First-principles data

hybrid DFT (HSE06) predicts that the (110) surface of SrYAgSSe2 (Cmcm) (11.8 Å film) has a surface energy per unit area of 0.62 J/m^2. rev-vdW-DF2 predicts that a free-standing 2D crystal of triclinic ReSeTe (P-1) (2-layer) has a m<sub>e</sub>* of 1.50 mₑ. PBEsol+SOC predicts that tetragonal TaNbMoMn (P4mm) has a density of states N(E) averaged over approximately E<sub>F</sub> ± 0.2 eV of 0.715 states/eV per atom. MS0 gives the (0 1 0) surface of orthorhombic Pd<sub>3</sub>Au<sub>4</sub> (Immm) (film thickness 7.9 Å) (remark: doubtful: it includes the strain energy of another functional's geometry) a surface energy per unit area of 1.52 J/m^2. MS-B86bl gives a slab model of the (110) surface of YScPd<sub>2</sub> (thickness ≈ 7 Å, Pt substituted for the outermost Pd) a density of states N(E) averaged over approximately E<sub>F</sub> ± 0.2 eV of 0.638 states/eV per atom. rVV10 predicts that triclinic Li<sub>4</sub>H<sub>16</sub>AsP<sub>3</sub>C<sub>4</sub>O<sub>12</sub> (P1) (remark: doubtful: the cell isn't fully relaxed) has a V/N of 10.1 Å3/atom. GFN1-xTB (tight binding) predicts that Ge substituting for Si (site 2 of 3) in SiC (C2) (1 in 15) (remark: doubtful: the cells may differ in a second way, such as a distortion that only some of them made, so their differences needn't come from the stated change) has a density of states N(E) averaged over approximately E<sub>F</sub> ± 0.4 eV of 0.096 states/eV per atom. SOGGA11 gives tantalum incorporated on the copper sublattice (Ta<sub>Cu</sub>) in orthorhombic Cu<sub>2</sub>CdSiS<sub>4</sub> (Pmn2<sub>1</sub>) (substituted fraction x = 1/8) (remark: doubtful: it includes the strain energy of another functional's geometry) a substitution energy E<sub>sub</sub> of 3.03 eV. r²SCAN+rVV10 predicts that a neutral magnesium-site vacancy (v<sub>Mg</sub>) in tetragonal MgVCo<sub>2</sub> (P4/mmm) (32-atom supercell, referenced to the pure elements) (remark: doubtful: it includes the strain energy of another functional's geometry) has a formation energy of 2.84 eV. GW (G0W0 from PBEsol) gives trigonal KRhSe<sub>2</sub> (P-3m1) a calculated bandgap of 1.29 eV. DFT (r2SCAN) gives copper incorporated on the rhodium sublattice (Cu<sub>Rh</sub>) in L12 NbRh<sub>3</sub> (8.33% Cu substitution) a unit-cell parameter a of 3.858 Å, a doped-site bond distance d<sub>avg</sub>, averaged over the 12 nearest neighbours of 2.720 Å and a relative change in volume per atom of -0.627 %. DFT (r2SCAN) gives rhombohedral Sr<sub>2</sub>BiSbO<sub>6</sub> (R3) a c<sub>44</sub> of 49.21 GPa, a highest Γ-point phonon frequency of the simulation cell of 670.5 cm^-1, a ν<sub>H</sub> of 0.328, a polycrystalline P-wave velocity of 4.986 km s⁻¹, a shear sound speed (polycrystalline) of 2.522 km s⁻¹ and a θ<sub>D</sub>^el of 336.7 K.